First-principles data

crystal; space group; system; theory; remark; result
tetragonal rutile tin dioxide; -; indium-hydrogen pair (In_Sn–H_i), defect charge +1, electron spin 1/2, point symmetry ~C1; DD-PBE0 on HSE06 geometries; -; "net spin on all the H atoms 0.00 electrons; net spin on all the In atoms 0.00 electrons; net spin on all the O atoms 1.02 electrons; net spin on all the Sn atoms -0.01 electrons"
zircon-type hafnium silicate; -; lanthanum-hydrogen pair (La_Hf–H_i), Q = +2, S = 1, ~C1; DD-PBE0 on HSE06 geometries; the defect's images may have set the spin's place; "net spin on all the H atoms 0.00 electrons; net spin on all the Hf atoms -0.04 electrons; net spin on all the La atoms 0.01 electrons; net spin on all the O atoms 2.06 electrons; net spin on all the Si atoms -0.02 electrons"
cubic yttrium oxide; Ia-3; hafnium-hydrogen pair (Hf_Y–H_i), q = +1, S = 1/2, 6-fold coordinated Y site with a mean O–Y distance of 2.28 Å, approximate C1 symmetry; DD-PBE0 on HSE06 geometries; this charge is never the stable one; "net spin on all the H atoms 0.63 electrons; net spin on all the Hf atoms 0.00 electrons; net spin on all the O atoms 0.37 electrons; net spin on all the Y atoms 0.00 electrons"